Crystal & Symmetry & Theory & Formation energy [eV/atom] \\
\hline
K$_2$Ni$_3$O$_4$ & #166 & r2SCAN & -1.25 \\
Hg$_3$CrO$_6$ & #2 & r²SCAN+rVV10 & -1.03 \\